Task: estimate the r2SCAN result for calcium aluminum silicon nitride (CaAlSiN$_3$) (P2$_1$, #4).
Answer: n (E ∥ a) 2.080, n (E ∥ b) 2.098 and refractive index with the optical electric field at polar angle 1° from the z-axis and azimuthal angle 180° from the x-axis 2.125

Task: estimate the r2SCAN result for BeGeN2 (I-42d).
Answer: ordinary refractive index 2.214 and n (E ∥ c) 2.234

Q: What does r2SCAN give for LiAlSe2 (Pna21)?
A: The n (E ∥ a) is 2.144 and the n (E ∥ c) is 2.151.

Q: What does r2SCAN give for junitoite (CaZn$_2$Si$_2$O$_7$·H$_2$O)?
A: The n (E ∥ a) is 1.683, the n (E ∥ b) is 1.682 and the n (E ∥ c) is 1.690.
When CaZn2Si2O7(H2O) (junitoite) is measured, the refractive index is 1.664 (at 589 nm).

Task: estimate the r2SCAN result for Sr$_2$Al$_2$GeO$_7$ (P2$_1$, #4).
Answer: n (E ∥ b) 1.703, refractive index with the optical electric field at polar angle 3° from the z-axis and azimuthal angle 0° from the x-axis 1.703 and refractive index with the optical electric field at polar angle 87° from the z-axis and azimuthal angle 180° from the x-axis 1.705

Task: estimate the r2SCAN result for Al7BN8 (Cm).
Answer: refractive index with the optical electric field at polar angle 0° from the z-axis and azimuthal angle 0° from the x-axis 2.078

Q: What does r2SCAN give for Na$_3$LiP$_2$O$_7$ (C222$_1$, #20)?
A: The n (E ∥ a) is 1.526, the n (E ∥ b) is 1.521 and the n (E ∥ c) is 1.530.

Q: What does r2SCAN give for Cu2Al2Te3S (C2)?
A: The refractive index with the optical electric field at polar angle 75° from the z-axis and azimuthal angle 0° from the x-axis is 2.846 and the refractive index with the optical electric field at polar angle 15° from the z-axis and azimuthal angle 180° from the x-axis is 2.856.

Task: estimate the r2SCAN result for 24R-SiC (R3m).
Answer: ordinary refractive index 2.562
Measurements on SiC (phase not stated) find a refractive index of 2.68 (at 496 nm, in the basal plane).

Q: What does r2SCAN give for CuInAl$_4$S$_8$ (R3m, #160)?
A: The ordinary refractive index is 2.519 and the n (E ∥ c) is 2.540.

Task: estimate the r2SCAN result for ScAlN2 (Pmc21).
Answer: n (E ∥ a) 2.320, n (E ∥ b) 2.283 and n (E ∥ c) 2.363

Q: What does r2SCAN give for MgBe$_2$Se$_3$ (Cc, #9)?
A: The refractive index with the optical electric field at polar angle 44° from the z-axis and azimuthal angle 180° from the x-axis is 2.268, the n (E ∥ b) is 2.270 and the refractive index with the optical electric field at polar angle 46° from the z-axis and azimuthal angle 0° from the x-axis is 2.276.